DFT results

- monoclinic hafnium oxide [P2_1/c, no. 14], S_O-Y_Hf complex: hybrid DFT (HSE06) (remark: the host may rearrange around S_O–Y_Hf(+5); S_O–Y_Hf(+5) may not be converged; a level of S_O–Y_Hf may be missing) metastable (5+/4+) transition level above the valence band 2.07 eV, metastable (5+/4+) transition level below the conduction band 3.62 eV